{"compound": "RbCaCl3", "space_group": "P4/mbm", "system": "(101) surface, 8.7 Å film", "method": "LDA", "EA [eV]": 2.8}
{"compound": "(11-20) Ga3Al2P4Sb surface", "space_group": "R3m, rhombohedral", "system": "thickness t = 7.9 Å", "method": "PBEsol", "EA [eV]": 4.3}
{"compound": "(100) CuIrS2 surface", "space_group": "P21/m, monoclinic", "system": "thickness t = 11.8 Å", "method": "HSE06", "EA [eV]": 4.1}
{"compound": "Ag2HfCl6", "space_group": "P-31m, trigonal", "system": "atomically thin sheet, N = 4 layers", "method": "mTASK", "remark": "doubtful: the cell may not be fully relaxed", "EA [eV]": 3.3}
{"compound": "(100) Ag2GeS2Te surface", "space_group": "Imm2, orthorhombic", "system": "thickness t = 6.2 Å", "method": "PBEsol", "EA [eV]": 4.7}
{"compound": "Pb2TaRuO6", "space_group": "R-3", "system": "(11-20) surface, 11.3 Å film", "method": "r2SCAN", "EA [eV]": 4.5}
{"compound": "Ba2InO3F", "space_group": "P4/nmm", "system": "(100) surface, 8.3 Å film", "method": "optPBE-vdW", "EA [eV]": 2.9}
{"compound": "ScTlGeCl6", "system": "(11-20) film, about 10 Å thick (on the ordered crystal's own axes), with F for the outermost Cl", "method": "N12-SX", "EA [eV]": 2.7}
{"compound": "(11-20) CaCu2S2 surface", "space_group": "P-3m1, trigonal", "system": "thickness t = 7.7 Å", "method": "HSE06", "EA [eV]": 2.4}
{"compound": "HfSe3", "space_group": "P21/m, monoclinic", "system": "atomically thin sheet, N = 3 layers", "method": "rVV10", "EA [eV]": 5.3}
{"compound": "ZnBi2F12", "space_group": "P-1", "system": "sheet, 2 layers", "method": "HSE06+D3(BJ)", "EA [eV]": 7.8}
{"compound": "(11-20) PbSnO3 surface", "space_group": "R-3, rhombohedral", "system": "thickness t = 5.5 Å", "method": "HSE12s+SOC", "EA [eV]": 3.2}
{"compound": "(100) ordered Hg0.5Zn0.5S surface", "space_group": "Pna21, orthorhombic", "system": "thickness t = 10.2 Å", "method": "TM", "EA [eV]": 4.5}
{"compound": "(10-11) RaCa2Sb2 surface", "space_group": "P-3m1, trigonal", "system": "thickness t = 11.9 Å", "method": "SCAN", "EA [eV]": 2.0}
{"compound": "Tl2Pb2Se3", "space_group": "C2/m", "system": "(110) surface, 4.1 Å film", "method": "GAM", "EA [eV]": 3.3}
{"compound": "(100) ordered CdSe0.2Te0.8 surface", "space_group": "I-4m2, tetragonal", "system": "thickness t = 9.1 Å", "method": "PBEsol", "EA [eV]": 4.0}